Simulation summary

hydroxylated α-cristobalite SiO2(101) surface with a single-silanol density of 4.9 OH/nm², etch step (*O)3SiH + H2O(g) → (*O)2SiH(OH) + *OH (H2O breaking the Si-O back bond), 1.63 nm² cell
functional: ωB97M-V//r²SCAN+rVV10
remark: r2SCAN+rVV10 missed its lab check on barriers
energy barrier from the adsorbed state: 1.91 eV
energy of the transition state relative to the isolated reactants: 1.29 eV
barrier height for the reverse reaction: 0.87 eV

Si(100)-(2×1), with one H on each dimer atom, etch step (*O)(*Si)(*SiH)SiH + HCl(g) → (*O)(*SiH)SiHCl + *SiH (HCl breaking the Si-Si back bond; O inserted in one of its back bonds), 1.18 nm² cell
functional: HSE06-D3(BJ)//r²SCAN+rVV10 with a ωB97M-V cluster correction
remark: r2SCAN+rVV10 missed its lab check on barriers
activation energy E_a with respect to the adsorbed reactant state: 1.56 eV
E(TS) − E(separated reactants): 1.38 eV
backward barrier: 2.36 eV
effective barrier (largest energy rise from an earlier to a later state along the pathway): 1.56 eV